At the r2SCAN+rVV10 level, PdSe(001) [P4₂/mbc] on top of Si(100) [Fd3̄m] shows a d_min (film–substrate) of 2.33 Å and an interface dipole of 0.337 eV. According to r2SCAN+rVV10, VN(100) [Fm3̄m] on top of Mg₂Ge(110) [Fm3̄m] has a d_min (film–substrate) of 2.19 Å and an interface dipole of -0.247 eV. According to r2SCAN+rVV10, Ta₃AlC₂(0001) [P6₃/mmc] on top of CaCN₂(011̄2) [R3̄m] has a d_min (film–substrate) of 2.15 Å and an interface dipole of 2.06 eV. At the r2SCAN+rVV10 level, NbGe₂(0001) [P6₂22] on top of WSe₂(0001) [P6₃/mmc] shows a d_min (film–substrate) of 2.97 Å and an interface dipole of 0.333 eV. At the r2SCAN+rVV10 level, Fm-3m Al(100) on F-43m SiC(110) shows a d_min (film–substrate) of 2.00 Å and an interface dipole of -0.600 eV. At the r2SCAN+rVV10 level, Pnma Ir2Si(010) on Pca21 ZrO2(110) shows a d_min (film–substrate) of 1.68 Å and an interface dipole of 1.95 eV. At the r2SCAN+rVV10 level, Fm-3m Cu(111) on Pbam Ca2SnO4(010) shows a d_min (film–substrate) of 1.94 Å and an interface dipole of -0.228 eV. According to r2SCAN+rVV10, NiAl(110) [Pm3̄m] on top of TaAs(001) [I4₁md], fit 2 has a d_min (film–substrate) of 2.56 Å and a contact potential difference Φ(NiAl) − Φ(TaAs) of 0.495 eV. At the r2SCAN+rVV10 level, R3m NiS(02-21) on F-43m SiGe(110) shows a d_min (film–substrate) of 2.19 Å and an interface dipole of 0.323 eV. According to r2SCAN+rVV10, P21/c GeS2(001) on Fd-3m C(111) has a d_min (film–substrate) of 1.81 Å. At the r2SCAN+rVV10 level, Au(111) [Fm3̄m] on top of GdNbO₄(010) [C2/c] shows a d_min (film–substrate) of 2.50 Å and an interface dipole of 0.554 eV. According to r2SCAN+rVV10, V₃B₂(100) [P4/mbm] on top of BeAl₂O₄(100) [Pnma] has a d_min (film–substrate) of 2.04 Å and an interface dipole of 0.818 eV. At the r2SCAN+rVV10 level, SiTe₂(011̄1) [P3̄m1] on top of Sb₂S₃(100) [Pnma] shows a d_min (film–substrate) of 3.50 Å and an interface dipole of -0.323 eV. According to r2SCAN+rVV10, Ta(110) [Im3̄m] on top of BaPdS₂(110) [Cmcm] has a d_min (film–substrate) of 2.39 Å and an interface dipole of 2.13 eV. According to r2SCAN+rVV10, Hf(101̄1) [P6₃/mmc] on top of InGaO₃(101̄0) [P6₃/mmc] has a d_min (film–substrate) of 1.90 Å and an interface dipole of -0.367 eV. According to r2SCAN+rVV10, Sr₂Nb₅O₉(001) [P4/mmm] on top of HfSiO₄(110) [I4₁/amd] has a d_min (film–substrate) of 2.30 Å and an interface dipole of -0.825 eV. At the r2SCAN+rVV10 level, Pb(100) [Fm3̄m] on top of PrOI(001) [P4/nmm], fit 2 shows a d_min (film–substrate) of 3.86 Å and an interface dipole of 0.200 eV. At the r2SCAN+rVV10 level, Fm-3m Al(110) on P-4m2 InGaP2(112) [zincblende (110)] shows a d_min (film–substrate) of 2.36 Å and an interface dipole of -0.602 eV. At the r2SCAN+rVV10 level, Pd(111) [Fm3̄m] on top of LiAlGe(110) [F4̄3m] shows a d_min (film–substrate) of 2.34 Å and an interface dipole of 1.62 eV. At the r2SCAN+rVV10 level, Ta₂GaC(0001) [P6₃/mmc] on top of CuGaS₂(101) [I4̄2d] shows a d_min (film–substrate) of 2.45 Å and an interface dipole of -0.352 eV. According to r2SCAN+rVV10, Ta(110) [Im3̄m] on top of GeSe(100) [Pnma], fit 2 has a d_min (film–substrate) of 2.53 Å and an interface dipole of 1.19 eV. According to r2SCAN+rVV10, Tc(0001) [P6₃/mmc] on top of Li₃PO₄(100) [Pnma] has a d_min (film–substrate) of 2.36 Å and an interface dipole of 1.79 eV. At the r2SCAN+rVV10 level, RuO₂(100) [P4₂/mnm] on top of TeO₂(101) [P4₁2₁2] shows a d_min (film–substrate) of 1.95 Å and an interface dipole of 0.636 eV. According to r2SCAN+rVV10, HfGe₂(010) [Cmcm] on top of Cd₂GeAs₄(001) [Pnma] has a d_min (film–substrate) of 2.72 Å and an interface dipole of 0.100 eV.